{"formula": "KNa2AsS4", "sg": "I-42m", "xc": "PET-MAD-S 1.6 (machine-learned potential)", "second-order elastic constant C11 [GPa]": 49.92, "second-order elastic constant C12 [GPa]": 16.76, "second-order elastic constant C13 [GPa]": 15.86, "second-order elastic constant C33 [GPa]": 29.17, "second-order elastic constant C44 [GPa]": 7.87}
{"formula": "MgAgAs-type TiPtGe", "case": "+1% strain applied along the [001] axis", "xc": "HSE06", "lowest zone-center optical phonon frequency (negative if imaginary) [cm⁻¹]": 201.7}
{"formula": "rock-salt AlN", "case": "biaxial ε∥ = -0.5%, (001) plane", "xc": "PBEsol", "total energy per atom referenced to zero strain [meV atom⁻¹]": 0.676, "half-trace of the in-plane stress tensor (compression negative) [GPa]": -2.558}
{"formula": "PtNiSi₄ (platinum nickel silicide)", "sg": "R-3m, no. 166", "xc": "TPSS", "V/N [Å³/atom]": 15}
{"formula": "CsCuTe (cesium copper telluride)", "sg": "P6₃/mmc, no. 194", "xc": "HSE03", "computed E_gap [eV]": 1.3}
{"formula": "WOF₄", "sg": "I4, no. 79", "xc": "rVV10", "formation energy from the elements [eV/atom]": -2.7, "measured": "WOF4 (C2/m): formation enthalpy = -1407 kJ/mol (298 K)"}
{"formula": "Cd₂Hg₄TeS₃Se₂", "sg": "P1, no. 1", "xc": "PBEsol", "bulk modulus B [GPa]": 53}
{"formula": "BeZnS₂ (beryllium zinc sulfide)", "sg": "P3m1, no. 156", "xc": "r2SCAN", "electron band mass [m₀]": 0.47}